DFT results

DD-PBE0 on HSE06 geometries predicts that a C-on-Si antisite defect next to a Si vacancy (C$_{\mathrm{Si}}$–V$_{\mathrm{Si}}$) in zinc-blende silicon carbide (3C polytype, charge -1, spin 3/2, about Cs symmetry, nucleus: Si with 4 C at 1.87 to 1.91 Å, 1.89 Å from the atom with the most spin, mean of 2 alike) (remark: the isotropic part lacks core polarization) has a ²⁹Si isotropic hf coupling (A$_{xx}$ + A$_{yy}$ + A$_{zz}$)/3 of 10.4 MHz and an anisotropic ²⁹Si hyperfine constant b (A∥ = a + 2b) of 0.23 MHz.